First-principles data

Within r2SCAN, the (10-12) surface of Li2Mg3Ni in P-3m1 (no spin) is found to have a surface energy γ of 0.81 J m-2.
Within r2SCAN+rVV10, the (1 2 1) facet of CdAlBS4 in I-4, No. 82 is found to have a surface energy γ of 0.66 J m-2.
Within r2SCAN, the (0 0 1) facet of Cu4S3 in P2_12_12, No. 18 is found to have a surface energy γ of 0.47 J m-2.
Within r2SCAN, the (1 0 0) facet of ZnGa2SnN4 in Pmn2_1, No. 31 is found to have a surface energy γ of 1.77 J m-2.
The (0 1 1) facet of Ga8Al8GeSi3Sb8Te4 in P222, No. 16 was studied in r2SCAN+rVV10, where its surface energy γ equals 0.77 J m-2.
The (3 0 1) facet of Pt8Sb in I4/mmm, No. 139 was studied in r2SCAN, where its surface energy γ equals 1.42 J m-2.
The (2 0 1) facet of RbKTa2Te2O12 in C222_1, No. 20 was studied in r2SCAN (remark: may be polar), where its surface energy γ equals 1.23 J m-2.
Within r2SCAN, the (0 1 1) facet of Pd5Tl3 in Pbcm, No. 57 is found to have a surface energy γ of 0.90 J m-2.
The (1 1 0) facet of MgGa2SiP4 in I-4, No. 82 was studied in r2SCAN (remark: may be polar), where its surface energy γ equals 0.91 J m-2.
The (1 9 1) facet of Ti3AlGeSi4 in Cmcm, No. 63 was studied in r2SCAN, where its surface energy γ equals 1.62 J m-2.
Within r2SCAN, the (311) surface of Ca2Bi2O7 in Fd-3m is found to have a surface energy γ of 0.98 J m-2.
Within r2SCAN, the (11-20) facet of GaN in P6cc, No. 184 is found to have a surface energy γ of 1.08 J m-2.